Simulation summary

Na4GaVO4 in R-3m, wavelength: 633, thickness: 10; r2SCAN+U; redness a* 5; yellowness b* 58; chroma C* 58; share of sunlight that a flat surface absorbs 52 %; transmittance of daylight through a film 10 nm thick 93 %; width of the hyperbolic range of photon energy 2.11 eV
trigonal Mg<sub>2</sub>ZnSb<sub>2</sub> in P3m1, trigonal; r²SCAN; magnetic moment 0.00 μB/atom
cubic LiSn<sub>2</sub>S<sub>4</sub> in Fd-3m, cubic; r2SCAN+rVV10; bulk modulus 54 GPa
NaAgTa2O6 in R3; TASK; calculated excess of the least direct gap over the band gap in TASK 0.03 eV
rhombohedral ordered Cs<sub>14</sub>Hg<sub>0.5</sub>Zn<sub>3.5</sub>P<sub>7</sub> in R-3, rhombohedral, temperature: 300, mass of: Hg, mass: 20.0; Boltzmann equation in r2SCAN, with Hg's mass set to 20; mean lattice thermal conductivity at 300 K by the Boltzmann equation in r2SCAN, with one element's mass changed 0.39 W/(m K); lattice thermal conductivity in its best direction at 300 K by the Boltzmann equation in r2SCAN, with one element's mass changed 0.39 W/(m K); lattice thermal conductivity in its worst direction at 300 K by the Boltzmann equation in r2SCAN, with one element's mass changed 0.38 W/(m K); ratio of the best direction's lattice thermal conductivity to the worst's at 300 K by the Boltzmann equation in r2SCAN, with one element's mass changed 1.01; mean lattice thermal conductivity with one isotope of each element at 300 K by the Boltzmann equation in r2SCAN, with one element's mass changed 0.39 W/(m K); mean width of the phonons, as a share of their frequency, at 300 K by the Boltzmann equation in r2SCAN, with one element's mass changed 6.26 %
Sr11GaBi6Sb3 in Iba2; HSE; calculated band gap 0.99 eV
Zn2SnSiN4 in Pmn21; r²SCAN; calculated least direct gap 1.60 eV
rhombohedral Y<sub>4</sub>CON<sub>2</sub> in R-3m, rhombohedral; r²SCAN; volume 15.0 Å³/atom
tetragonal thallium indium diselenide, temperature: 300; derived from AMSET without the carriers' screening of phonons (r2SCAN's bands fitted to HSE06's, with spin-orbit coupling), and from the phonons' Boltzmann equation (r2SCAN+rVV10); peak figure of merit with electrons at 600 K for the lattice scaled from 300 K 0.43
orthorhombic SiC (silicon carbide) in Pbam, orthorhombic; r²SCAN; calculated band gap 2.81 eV [experiment: SiC (phase not stated): band gap = 3.0 eV (indirect)]
AlGeO3 in P-31m; G₀W₀@r2SCAN (with r2SCAN's spin-orbit coupling added); calculated least direct gap by G0W0 with spin-orbit coupling 6.24 eV; calculated excess of the least direct gap over the band gap by G0W0 with spin-orbit coupling 0.00 eV
hexagonal LaInO<sub>3</sub> (lanthanum indate) in P6<sub>3</sub>cm, hexagonal; HSE; formation energy -2.59 eV/atom
tetragonal ordered Cd<sub>0.25</sub>Zn<sub>0.75</sub>O in P-4m2, tetragonal; HSE; volume 12.9 Å³/atom
orthorhombic ordered Hf<sub>0.5</sub>Zr<sub>0.5</sub>Si in Amm2, orthorhombic; r²SCAN; magnetic moment 0.00 μB/atom
tetragonal MgCu<sub>4</sub>Sb<sub>2</sub> in P4/mmm, tetragonal; r2SCAN, from the Fermi surface; mean plasma frequency 2.97 eV
TiSiO4 in I41/a; r2SCAN+U; density 4.36 g/cm³
Y3Ni2B6 in Immm; r²SCAN; magnetic moment 0.00 μB/atom
rhombohedral Ni<sub>3</sub>MnO<sub>6</sub> in R3, rhombohedral; r2SCAN+U; bulk modulus 211 GPa
monoclinic Ag<sub>2</sub>HgO<sub>2</sub> in P2<sub>1</sub>/c, monoclinic; r2SCAN+rVV10; bulk modulus 43 GPa
monoclinic Cr<sub>2</sub>TiV<sub>2</sub>O<sub>10</sub> in Pc, monoclinic; Boltzmann equation in r2SCAN+U; share of the lattice thermal conductivity that is tunnelling between modes at 300 K by the Boltzmann equation in r2SCAN+U 10.34 %; mean width of the phonons, as a share of their frequency, at 300 K by the Boltzmann equation in r2SCAN+U 1.90 %
rhombohedral Na<sub>3</sub>Sc<sub>3</sub>Zr<sub>2</sub>O<sub>6</sub>N<sub>2</sub> in R-3m, rhombohedral; r2SCAN+rVV10; density 4.53 g/cm³; energy above competing phases 71 meV/atom; cohesive energy 6.23 eV/atom; states at Fermi level 0.13 per eV per atom
hexagonal WTc<sub>3</sub> (20-21) in P6<sub>3</sub>/mmc, hexagonal; r²SCAN; surface energy 2.78 J/m2
orthorhombic SiSeS in I2<sub>1</sub>2<sub>1</sub>2<sub>1</sub>, orthorhombic; r²SCAN; volume 24.4 Å³/atom
monoclinic NiV<sub>2</sub>O<sub>6</sub> (nickel metavanadate) in C2/m, monoclinic; r²SCAN; shear modulus 34 GPa; Young's modulus 85 GPa